the nonpolar orthorhombic Pbcn polymorph of Hf0.5Zr0.5O2 at an Si cation fraction of 3.12% (σ = 0, single SQS configuration, Zr16Hf15SiO64) was studied in r²SCAN+rVV10, where its effective coordination number of O equals 2.8 and its mean bond length of O equals 2.072 Å.
a bilayer of WSSe (S-W-Se from the bottom) on MoSSe (S-Mo-Se from the bottom) in AbA BaB stacking (sites lettered from the bottom, anions in capitals, strained to a common lattice) was studied in optB86b-vdW (remark: not checked against measurements), where its electrostatic potential step (vacuum above minus below) equals 1425.4 mV, its interlayer shear mode of rigid layers equals 17.7 cm-1 and its interlayer breathing mode of rigid layers equals 30.9 cm-1.
Within r²SCAN+rVV10, the band of the antisymmetric C-H stretch of CH3 bonded to Si (4 modes per cell) at the reacting site after the step O-H* + O-SiMe2(NMe2)* → (O)2SiMe2* + HNMe2 (earlier: SiMe2(NMe2)2 binds at O-H and loses NMe2 as HNMe2) on amorphous SiO2 with a surface OH density of 4.1 nm⁻² (computational cell 1.5 nm² in area) (remark: such values missed their lab check in r2SCAN+rVV10; one small patch, and a learned potential made the glass; the product may have lower forms) is found to have a harmonic wavenumber (intensity-weighted mean) of 3112 cm-1, an anharmonic wavenumber (Morse estimate) of 2986 cm-1 and a harmonic wavenumber with D in place of H of 2301 cm-1.
Within BEEF-vdW on rev-vdW-DF2 geometries, an ordered monolayer of the amine C6H7N (R-NH2 → RNH2*, R = phenyl) on bare Co(0001) (3.81 molecules per nm², 2 per cell) (remark: this kind of calculation missed its lab check; such changes were mostly too negative) is found to have a change in work function on coating of -1.99 eV.
Within DFT (LDA), a 5-layer stack of MoS2 in AbA BcB CbC AcA CaC stacking (sites labeled bottom to top, uppercase for anions and lowercase for cations) (remark: not checked against measurements) is found to have a valence band maximum relative to the vacuum above of -5.374 eV and a conduction band minimum relative to the vacuum above of -4.576 eV.
the intermediate in the aqueous cleavage of the Si-O bond of Si(OH)2-O in the ring Si(OH)2O(SiH2O) (a cluster model of strained SiO2) by F⁻ (3 further explicit waters, etchant at 1 mol/L, associative path; at this point: adduct) was studied in ωB97M-V/SMD//B3LYP-D4, where its Si-O Wiberg bond order (bond to the leaving group) equals 0.45, its intrinsic atomic orbital charge on the central Si equals 1.90 e, its intrinsic atomic orbital charge on the leaving O equals -1.05 e and its Si-F Wiberg bond order (new bond) equals 0.51.
gaseous GeH2(NH2)2 (name: diaminogermane) was studied in ωB97X-D3(BJ), where its Hirshfeld charge on the Ge atom equals 0.40 e, its Hirshfeld charge on each lone H on the central Ge equals -0.07 e and its Hirshfeld charge on each amido ligand equals -0.12 e.
the aqueous [Hf(C2F3O2)(OH)3(H2O)2] complex (distorted octahedral, singlet, ligand bound by 1 carboxyl O; ligand, in any protonation state: trifluoroacetate) was studied in B3LYP-D4/C-PCM with no outer waters, where its highest harmonic wavenumber equals 3848 cm-1.
Within RPBE on rescaled r²SCAN geometries (VASP), yttrium replacing aluminum at the intrinsic stacking fault on the (111) plane in Al (aluminum) [#225] (bulk site taken as the zero of energy) (remark: not checked against measurements) is found to have a site energy (1.2 Å from the fault's middle, in hexagonal stacking) of -0.249 eV and a site energy (3.5 Å from the fault's middle, in cubic stacking) of -0.135 eV.
Within DD-RSH-CAM, a C-on-Te substitution (C_{Te}) in rhombohedral bismuth telluride [#166] (at the 6c lattice site, which has 3 bismuth and 2 tellurium atoms as neighbours (mean distance 3.36 Å)) (remark: spin-orbit coupling matters here, and is left out; may be too deep; this method missed its lab check) is found to have a transition level above valence band (-1/-2) of 0.28 eV and a transition level below conduction band (-1/-2) of 0.41 eV.
Within HSE06+rVV10 on r²SCAN+rVV10 geometries, Mn adatom on free-standing 1L 1H-MoTe2 with one top-face Te atom exchanged for O (remark: the same calculation in r2SCAN+rVV10 missed its lab check) is found to have a binding energy (at its deepest site, against the free atom, positive if bound) of 1.54 eV, an energy relative to the free atom (at the transition state for passing through) of -0.06 eV, an energy relative to an adatom on the pristine sheet (at its deepest site) of -0.83 eV and an energy relative to an adatom on the pristine sheet (at the transition state for passing through) of 0.65 eV.
An O atom (bonded to 1 In, 1 Ga and 1 Zn at 1.79 to 2.06 Å) in low-density a-InGaZnO4 (ρ = 5.53 g/cm³) (defect-free, melt-quenched sample 7) was studied in DFT (r2SCAN) (remark: such values missed their lab check; a learned potential made the glass), where its quadrupole coupling C_Q of ¹⁷O equals 5.32 MHz and its field-gradient asymmetry η equals 0.67.
the reaction Al(C2H5)3* + ScBr3* → Al(C2H5)3Br* + ScBr2* on Al/Sc-terminated Al3Sc(111) was studied in optB88-vdW//rev-vdW-DF2 (remark: this method puts whole depositions too far uphill), where its reaction energy (each species adsorbed separately) equals 1.08 eV.
An O atom (neighbours In at 2.02 Å (which has 5 O), In at 2.03 Å (6 O), In at 2.06 Å (5 O)) in amorphous In2O3 (defect-free, quenched sample 2, 1 eV broadening, energy scale calibrated to ZnO's measured peak) was studied in r²SCAN with a full core hole (remark: not checked against measurements; a learned potential made the glass), where its peak cross-section of the O K-edge absorption (1st of 3 peaks) equals 0.92 Mb, its peak cross-section of the O K-edge absorption (2nd of 3 peaks) equals 0.75 Mb and its peak cross-section of the O K-edge absorption (3rd of 3 peaks) equals 0.42 Mb.
CF4 adsorbed on Si(100)-(2×1), with one NH2 and one H on each dimer, and every NH2 on the same side of the row (coverage 0.85 per nm², intact) was studied in HSE06-D3//r²SCAN+rVV10 (remark: not checked against measurements), where its adsorption energy (negative if bound) equals -0.13 eV.
Within RPBE on PBEsol geometries, Sc substituting for Ru at the basal ⟨a⟩ edge dislocation in Ru (ruthenium) [#194] (1/3⟨11-20⟩(0001) slip system, line direction ξ = ⟨1-100⟩, 1 defect per 9.3 Å of line length) (remark: the same calculation in r2SCAN missed its lab check in other metals) is found to have a binding energy to the dislocation (positive if they attract) of 1.94 eV.
Within HSE06 on r²SCAN geometries, a Zn atom (bonded to 4 O at 1.94 to 2.06 Å) in amorphous 4:2:3 indium-gallium-zinc oxide (defect-free, melt-quenched sample 6) (remark: such values missed their lab check; a learned potential made the glass) is found to have a quadrupole coupling C_Q of ⁶⁷Zn of -21.8 MHz.
the gas-phase reaction V(tBu)4 → VH(tBu)3 + Me2C=CH2 was studied in transition-state theory on ωB97M(2)//PBE0-D3(BJ) (remark: not checked against measurements), where its log10 of the high-pressure rate constant in s⁻¹ (200 °C) equals -1.2, its log10 of the high-pressure rate constant in s⁻¹ (300 °C) equals 1.1 and its log10 of the high-pressure rate constant in s⁻¹ (400 °C) equals 2.7.
A C-on-N substitution neighboring a N vacancy defect (C_{N}–Vac_{N}) in β-silicon nitride (charge +2, on the N site with 3 Si at 1.73 Å and the N site with 3 Si at 1.73 to 1.74 Å, atom: N with 3 Si at 1.66 to 1.77 Å, 2.8 Å from the defect) was studied in DFT (r2SCAN), where its Bader charge of N (ground state) equals -2.29 e and its change in the Bader charge of N (from the perfect crystal) equals 0.02 e.
Within ωB97X-D3(BJ), gaseous Si(OMe)2(OEt)⁺ (singlet, cation of: ethoxodimethoxosilicon) is found to have a Hirshfeld charge on the Si atom of 0.82 e, a Hirshfeld charge on each methoxo ligand of 0.05 e and a Hirshfeld charge on the ethoxo ligand of 0.08 e.
Within scalar-relativistic r²SCAN, an isolated pair of neutral Ga and Os atoms (lowest electronic state found, head-on collision, by centre-of-mass energy) (remark: not checked against measurements) is found to have a distance of closest approach (at 300 eV) of 0.885 Å, a distance of closest approach (at 1000 eV) of 0.663 Å and a distance of closest approach (at 3000 eV) of 0.4895 Å.
Within r²SCAN on r²SCAN+rVV10 geometries, a C atom (in C3H5O; bonded to O and C, and to Co of the surface) of reacted EtCOOH (split into C3H5O (on Co and Si) and OH (on Si)) on (111)-oriented CoSi2 with a bare surface ending in the atomic planes Si, Co, Si (adsorbate coverage of 0.91 per nm²) (remark: other products may be lower) is found to have a Bader charge of C (ground state) of 0.45 e, a Bader charge of C (with the core hole, counting its charge) of -0.37 e and an adsorbate's gain of Bader electrons with the core hole (which overstates the charge transfer) of 1.11.
Within LC-ωPBE-D3(BJ)/SMD//B3LYP-D4 with no outer waters, the aqueous conversion of [CeCl(H2O)7]²⁺ (dodecahedral, doublet) to [CeCl(H2O)8]²⁺ (capped square antiprismatic, doublet) (balanced with H2O(l)) (remark: not checked against measurements) is found to have a standard Gibbs energy change at 25 °C of 3.0 kJ/mol.
Within scalar-relativistic CCSD(T), an isolated neutral Ge–La atom pair (zero of energy at infinitely separated atoms, lowest electronic state obtained) (remark: not checked against measurements) is found to have an interaction energy (0.4 Å apart) of 4939.1 eV, an interaction energy (0.45 Å apart) of 3467.8 eV, an interaction energy (0.5 Å apart) of 2518.7 eV, an interaction energy (0.6 Å apart) of 1426.2 eV, an interaction energy (0.7 Å apart) of 850.9 eV and an interaction energy (0.9 Å apart) of 316.1 eV.
Within PBEsol on HSE06 geometries, the model's 65 Si atoms bonded to four C in the 3C-SiC in a stack of SiO2 on 3C-SiC(001) (remark: atoms' shifts narrowly missed their lab check; one small model of the interface; the frozen core made Si's shifts 12% too large in test molecules) is found to have a mean initial-state Si 2p binding-energy shift (relative to the mean line inside the 3C-SiC) of 0.01 eV, a lowest initial-state Si 2p binding-energy shift (relative to the mean line inside the 3C-SiC) of -0.22 eV and a highest initial-state Si 2p binding-energy shift (relative to the mean line inside the 3C-SiC) of 0.25 eV.
Within ωB97M-V/SMD//B3LYP-D4 with no outer waters, the aqueous conversion of [ZnCl(OH)(H2O)2] (distorted tetrahedral, singlet) to [ZnCl(OH)(H2O)3] (trigonal bipyramidal, singlet) (balanced with H2O(l)) (remark: not checked against measurements) is found to have a standard Gibbs energy change at 25 °C of 11.6 kJ/mol.
The reaction NH3(g) → NH2* + H* (dissociative adsorption; NH2 goes to the Si atom and H to the Ge atom) at the two atoms of one dimer (bare Si and bare Ge) on adsorbate-free Si(001)-(2×1) (slab model with a 2.36 nm² lateral cell) was studied in rev-vdW-DF2//r²SCAN+rVV10 (remark: not checked against measurements), where its adsorption energy before reaction (negative if bound) equals -1.50 eV and its reaction energy (from the separated reactants to the product) equals -1.63 eV.
the reaction ZrF3(NH2)(g) → ZrF3(g) + NH2(g) was studied in r²SCAN-D4//ωB97X-D3(BJ) (remark: not checked against measurements), where its bond dissociation energy at 0 K equals 4.19 eV.
Within scalar-relativistic r²SCAN, an isolated neutral Ni–I atom pair (most stable electronic state found) is found to have a highest occupied orbital energy (1.3 Å apart) of -5.69 eV, a highest occupied orbital energy (1.4 Å apart) of -5.36 eV, a highest occupied orbital energy (1.5 Å apart) of -5.17 eV, a highest occupied orbital energy (1.6 Å apart) of -5.04 eV, a highest occupied orbital energy (1.8 Å apart) of -4.95 eV and a highest occupied orbital energy (2 Å apart) of -4.85 eV.
Within r²SCAN ΔSCF on r²SCAN+rVV10 geometries, a B atom (in BCl2; bonded to 2 Cl, and to 2 Rh of the surface) of reacted BCl3 (split into BCl2 (on Rh) and Cl (on Rh)) on pristine Rh(111) (adsorbate coverage of 1.01 per nm²) (remark: not checked against measurements; other products may be lower) is found to have a core-level B 1s binding-energy shift (relative to B bonded to 3 Cl in gaseous BCl3, after adding the adsorbate-free surface's work function) of -4.97 eV, an initial-state part of the B 1s shift (relative to B bonded to 3 Cl in gaseous BCl3, after adding the adsorbate-free surface's work function) of -1.38 eV and a final-state (screening) part of the B 1s shift (relative to B bonded to 3 Cl in gaseous BCl3, after adding the adsorbate-free surface's work function) of -3.59 eV.
Within DFT (r2SCAN), cleavage along a (111) plane doped with Ca at Cu sites in Cu (copper) [#225] (1 Ca per 4 primitive in-plane unit cells (planar density 4.52 × 10¹⁴ cm⁻²), electrically neutral cell, fracture plane between layers initially 2.06 Å apart) is found to have a rigid separation energy (at a rigid opening of 0.25 Å) of 0.196 J/m², a rigid separation energy (at a rigid opening of 0.45 Å) of 0.505 J/m², a rigid separation energy (at a rigid opening of 0.53 Å) of 0.639 J/m², a rigid separation energy (at a rigid opening of 0.65 Å) of 0.841 J/m², a rigid separation energy (at a rigid opening of 0.9 Å) of 1.231 J/m² and a rigid separation energy (at a rigid opening of 1.4 Å) of 1.813 J/m².
a substrate-free HfO2 film 3 cation layers thick, cut parallel to the (011) plane of the non-polar Pbcn crystal (indices in the a, b, c = 4.9, 5.7, 5.2 Å setting, adsorbate-free) was studied in r²SCAN on r²SCAN+rVV10 geometries (remark: not checked against measurements), where its energy of the crystal that it was cut from relative to the bulk monoclinic (P21/c) phase equals 92.7 meV per cation.